{"compound": "BaI6Sn2", "space_group": "#166", "method": "r2SCAN meta-GGA", "mean electron mass [m_e]": 0.39}
{"compound": "Al2BaMoO9Sr2", "space_group": "#164", "method": "r2SCAN+D3(BJ)-ATM", "mean electron mass [m_e]": 1.11}
{"compound": "Hf2Nb5S12Ta", "space_group": "#1", "method": "r2SCAN meta-GGA", "mean electron mass [m_e]": 0.53}
{"compound": "AlO2SSb", "space_group": "#99", "method": "HISS", "mean electron mass [m_e]": 0.38}
{"compound": "AlAs2GaIn2PSb", "space_group": "#8", "method": "r2SCAN meta-GGA", "mean electron mass [m_e]": 0.05}
{"compound": "Ag2Br2Cl4InLi", "space_group": "#1", "method": "vdW-DF-C09", "mean electron mass [m_e]": 0.41}
{"compound": "MgZn2In2O6", "space_group": "R3m", "method": "optPBE-vdW", "mean electron mass [m_e]": 0.22}
{"compound": "HfPt2S3Se3", "space_group": "#8", "method": "r2SCAN+D3(BJ)-ATM+SOC", "mean electron mass [m_e]": 0.49}
{"compound": "GaB5P6", "space_group": "P31m", "method": "DFT (PBEsol)", "mean electron mass [m_e]": 0.30}
{"compound": "Cd3Se3Te2Zn2", "space_group": "#8", "method": "N12", "mean electron mass [m_e]": 0.07}
{"compound": "KCa2InI6", "space_group": "R3", "method": "DFT (PBEsol)", "mean electron mass [m_e]": 0.80}
{"compound": "RbTe2Y", "space_group": "#164", "method": "SG4", "mean electron mass [m_e]": 0.49}